Calculated properties

Calculations on Al$_4$PtNi$_{15}$ (P4/mmm) with DFT (r2SCAN) yield a G of 98.5 GPa, a Young's modulus of 255 GPa, a negative ratio of transverse to axial strain of 0.29, a volumetric mass density of 8.81 g/cm³, a hydrostatic bulk modulus of 205 GPa and an elastic anisotropy index Aᵁ of 1.1.
With DFT (r2SCAN), we obtain for YPt2Zn4 (P42/mnm) a ⟨V$_{Bader}$⟩(Y) of 15.2 Å3, a ⟨V$_{Bader}$⟩(Pt) of 24.6 Å3 and a ⟨V$_{Bader}$⟩(Zn) of 13.2 Å3.
With DFT (r2SCAN), we obtain for Zn$_4$Ni$_5$Mn (P4/mmm) a distance between the nearest nickel and zinc atoms of 2.47 Å and a distance between the nearest manganese and nickel atoms of 2.50 Å.
Calculations on Ba2ZrTe2S2 (I4/mmm) with r2SCAN+rVV10 yield an energy offset between the first and second valence bands of 0.09 eV.
Calculations on Mo$_2$LaB$_6$ (Immm) with DFT (r2SCAN) yield a lanthanum electric field gradient (V$_{zz}$) of 11.1 ×10²¹ V/m², an electric field gradient asymmetry η at the lanthanum nucleus of 0.55, a magnitude of e²qQ/h at the La site of 55.4 MHz, a highest nuclear quadrupole resonance frequency of lanthanum of 11.5 MHz, a molybdenum electric field gradient (V$_{zz}$) of 8.63 ×10²¹ V/m² and an electric field gradient asymmetry η at the molybdenum nucleus of 0.52.
Calculations on CuGeSiP3 (Cm) with hybrid DFT (HSE06) yield a calculated energy band gap of 0.4 eV.
Calculations on Mg7Al3 (C2/m) with DFT (r2SCAN) yield a heat of formation of 0.0 eV/atom.
Calculations on Ti$_8$BaO$_{16}$ (C2/c) with r2SCAN+U yield a C44 of 78.9 GPa, a C55 of 38.3 GPa, a C66 of 69.2 GPa, a C15 of 23.6 GPa, a C25 of -2.5 GPa and a C35 of -11.7 GPa.
With r2SCAN+U, we obtain for TaCo$_2$LaBa$_2$O$_8$ (P2/m) an average Bader charge of Ba of 1.58 e, an average Bader charge of La of 2.12 e, an average Bader charge of Co of 1.28 e, an average Bader charge of Ta of 2.99 e and an average Bader charge of O of -1.35 e.
Calculations on Mo$_2$La$_2$Ge$_2$C (C2/m) with DFT (r2SCAN) yield an ω$_p$ of 2.25 eV, a Fermi-surface rms average of v$_F$ of 3.87 ×10⁵ m/s, an electrical resistivity times electron MFP of 40.4 ×10⁻¹⁶ Ω m², a lowest plasma frequency ω$_p$ of 2.11 eV, a largest principal value of ω$_p$ of 2.40 eV and a ρλ product along the best axis of 36.5 ×10⁻¹⁶ Ω m².
Calculations on Al$_5$Pd$_6$Mn (Cmmm) with DFT (r2SCAN) yield a calculated energy band gap of 0.0 eV.
With r2SCAN+U, we obtain for Ba3GdFe2O9 (P3m1) a ⟨V$_{Bader}$⟩(Ba) of 22.7 Å3, a ⟨V$_{Bader}$⟩(Gd) of 13.4 Å3, a ⟨V$_{Bader}$⟩(Fe) of 6.6 Å3 and a ⟨V$_{Bader}$⟩(O) of 13.2 Å3.
Calculations on BiY$_3$Tl$_4$S$_8$ (R$\bar{3}$m) with r2SCAN+rVV10 yield an energy above the hull (EAH) of 0.0 meV atom⁻¹, an E$_{coh}$ per atom of 4.53 eV/atom, a volumetric mass density of 6.18 g/cm³ and a DFT+SOC formation energy of -1.366 eV/atom.
Calculations on SrMnInCl5 (C2/c) with hybrid DFT (HSE06) yield a calculated energy band gap of 4.6 eV.
Calculations on RuNbTe (R$\bar{3}$m) with r2SCAN+rVV10 yield a ħω_p (intraband, unscreened) of 2.59 eV, a minimum Drude plasma frequency over polarization directions of 0.90 eV, a lowest plasmon frequency of 0.75 eV, a width of the transparent window on the high-energy side of the plasmon of 0.15 eV, a solar absorptance α$_s$ (opaque) of 58 % and a visible light transmittance of a 10 nm film of 25 %.
With r2SCAN+rVV10, we obtain for TiInS$_2$ (P3m1) an average Bader charge of In of 0.38 e, an average Bader charge of Ti of 1.78 e and an average Bader charge of S of -1.08 e.